Crystal; Symmetry; System; Theory; Remark; Defect formation enthalpy ΔHf [eV]
Pt5AlSn; P4/mmm; neutral Pt vacancy (11-fold site), 28-atom cell, from the pure elements; r2SCAN+SOC; doubtful: it includes the strain energy of another functional's geometry; 1.29
BaBiSe3; P-1; neutral Se-on-Bi antisite, 30-atom cell, from the pure elements; LDA; doubtful: it includes the strain energy of another functional's geometry; 1.88
Ba2HgAsBi; Cc; neutral arsenic vacancy, 30-atom cell, chemical potentials of the pure elements; GGA-PBEsol; doubtful; 1.43
La5Pb3S; P63/mcm; neutral S interstitial, 36-atom cell, from the pure elements; HSE; doubtful: it includes the strain energy of another functional's geometry; -1.99
TaMo4Si3; C2/c; neutral Ta vacancy, 32-atom cell, from the pure elements; GGA-PBEsol; -; 1.49
BaSrCu2S2F2; P4mm; neutral copper vacancy, 32-atom cell, chemical potentials of the pure elements; HSE; doubtful: it includes the strain energy of another functional's geometry; 1.16
RbBrCl2; P63/mmc; neutral rubidium vacancy, 32-atom cell, chemical potentials of the pure elements; BEEF-vdW; doubtful: it includes the strain energy of another functional's geometry; 4.89
Ta2NbV2N5; P3m1; neutral V-on-Ta antisite (site 1 of 2), 40-atom cell, from the pure elements; PET-OMat-S (machine-learned potential); -; -0.03